DFT results

initially bare amorphous InGaZnO4, after adsorbing 7.7 HBr per nm², reaction HBr(g) → HBr(surface, split or whole), 1.16 nm² cell by RPBE//r²SCAN+rVV10 (remark: not checked against measurements; a rebuilt layer, which a real surface needn't reach; one patch of a glass that a learned potential made) => mean reaction energy between 6.0 nm⁻² and this coverage -1.01 eV
bare ZrO2(001) (monoclinic, rearranged, 5.6 O replaced per nm², 2 Br added per O removed), reaction O(surface) + 2 HBr(g) → 2 Br(surface) + H2O(g), 1.07 nm² slab cell by r²SCAN+rVV10 (remark: not checked against measurements; a rebuilt layer, which a real surface needn't reach) => cumulative average reaction energy up to this coverage, starting from zero -1.31 eV, mean reaction energy between 2.8 nm⁻² and this coverage -0.65 eV
W(100) + 7.5 F/nm² (adsorbed on the bare surface), reaction HF(g) → F(surface) + 1/2 H2(g), 0.80 nm² slab cell by rev-vdW-DF2//r²SCAN+rVV10 (remark: r2SCAN+rVV10 missed its lab check; r2SCAN+rVV10's magnetism here may be an artefact) => cumulative average reaction energy up to this coverage, starting from zero -1.79 eV
Ge(110):H (one H atop each top-layer Ge atom) at an added H coverage of 4.4 per nm², reaction H(g) → H(surface), 1.36 nm² slab cell by HSE06//r²SCAN+rVV10 (remark: r2SCAN+rVV10 missed its lab check on metals; a rebuilt layer, which a real surface needn't reach) => cumulative average reaction energy up to this coverage, starting from zero -2.09 eV
Mo(211) + 6.2 S/nm² (adsorbed on the bare surface), reaction S(g) → S(surface), 0.97 nm² slab cell by rev-vdW-DF2//r²SCAN+rVV10 (remark: r2SCAN+rVV10 missed its lab check; r2SCAN+rVV10's magnetism here may be an artefact) => cumulative average reaction energy up to this coverage, starting from zero -5.98 eV
Co(0001) + 4.8 Cl/nm² (adsorbed on the bare surface), reaction HCl(g) → Cl(surface) + 1/2 H2(g), 0.63 nm² slab cell by rev-vdW-DF2//r²SCAN+rVV10 (remark: r2SCAN+rVV10 missed its lab check) => cumulative average reaction energy up to this coverage, starting from zero -1.49 eV
GaAs(110) + 13.3 O/nm² (adsorbed on the bare surface), reaction 1/2 O2(g) → O(surface), 1.35 nm² slab cell by HSE06//r²SCAN+rVV10 (remark: r2SCAN+rVV10 missed its lab check on metals; a rebuilt layer, which a real surface needn't reach) => cumulative average reaction energy up to this coverage, starting from zero -2.36 eV, mean reaction energy between 8.9 nm⁻² and this coverage -2.29 eV
4H-SiC(0001), with one H on each top Si atom, after replacing 1.0 H per nm² by Br, reaction H(surface) + HBr(g) → Br(surface) + H2(g), 0.98 nm² cell by RPA@PBEsol//r²SCAN+rVV10 (remark: r2SCAN+rVV10 missed its lab check on metals; on the hexagonally stacked one of this polytype's two terraces) => cumulative average reaction energy up to this coverage, starting from zero -0.93 eV